DFT results

Within DFT-r2SCAN, CsClO₂ [Cmcm] is found to have a density of 3.60 g/cm³, an energy above competing phases of 358 meV/atom and a cohesive energy of 2.70 eV/atom.
Within r2SCAN+rVV10, Ca₅Hf₂Ta₂N₈ [P3̄m1] is found to have a formation energy of -1.56 eV/atom.
Within DFT-PBEsol, La₃MgGa₃Si₂O₁₄ [P321] is found to have a net magnetic moment of 0.00 μB/atom.
Within a calculation of masses (PBEsol's bands fitted to HSE06's, with spin-orbit coupling), ZnAl2Te4 [I-4] (carriers: electrons) is found to have an electron mass in HSE06, in the lightest direction of 0.29 mₑ, an electron mass in HSE06, in the heaviest direction of 0.54 mₑ, a density-of-states mass of the electrons in HSE06 of 0.43 mₑ, an assured density-of-states mass of the electrons in HSE06 of 0.42 mₑ, a complexity factor of the electrons in HSE06 of 1.0 and an assured complexity factor of the electrons in HSE06 of 1.0.
NaSnAs [P63mc] was studied in DFT-r2SCAN, where its volume equals 27.4 Å³/atom.
Within DFT-r2SCAN, Li7Sr4Pt4Al8 [R-3m] is found to have a formation energy of -0.60 eV/atom.
Within r2SCAN+D4, NbNS [Pmmn] is found to have a net magnetic moment of 0.00 μB/atom.
Within optB86b-vdW, GaC₂N₃ [Cmcm] is found to have a formation energy of 0.34 eV/atom.
Within DFT-r2SCAN, CsTaO2(OH)2 [Ama2] is found to have a volume of 12.3 Å³/atom.
Li₂VO₃ [C2/m] was studied in r2SCAN+U, where its density equals 3.64 g/cm³.
NaPd₂H [Fd3̄m] was studied in DFT-PBEsol, where its volume equals 15.5 Å³/atom.
Li2CaSiO4 [I-42m] was studied in GW (G₀W₀@r2SCAN), where its calculated band gap equals 8.62 eV.